Calculated properties

rev-vdW-DF2//r²SCAN+rVV10 run on Si(111)(2×2) + 7.8 Br/nm², adsorbed on the bare adatom–rest-atom surface, removal of one surface atom as SiBr4(g), A = 1.53 nm² per surface cell (remark: not checked against measurements; a rebuilt layer, which a real surface needn't reach; an upper bound) finished: removal energy at the easiest site found, with any ligands taken from the surface = 4.24 eV